PBEsol run on GB diffusion of Cl in the Σ5 (310)[001] symmetric tilt GB of fcc Ag (remark: the same calculation in r2SCAN missed its lab check) finished: energy change on segregation from the lowest-energy site in bulk Ag (negative if energetically favourable) = -0.67 eV